Calculated properties

ordered W0.5Mo0.5B2 (space group P-3m1) (P-3m1 order with 0% unlike pairs) was studied in SCAN (remark: doubtful: it includes the strain energy of another functional's geometry), where its energy relative to the P-3m1 order with 14% unlike pairs equals 1.919 meV/atom.